Simulation summary

- 4H-SnS2 (space group P63mc): r²SCAN+rVV10 energy of formation -0.52 eV/atom; vs measured: SnS2 (berndtite, P-3m1): formation enthalpy = -149.8 kJ/mol (298 K)
- Pb7CdTi12O32 (space group Cm, monoclinic): HSE06+D3 energy of formation -2.54 eV/atom
- Ti3VMo (space group P2_1/m, monoclinic): r²SCAN energy of formation -0.05 eV/atom
- PtSO4 (space group C2/c, monoclinic): HSE energy of formation -0.96 eV/atom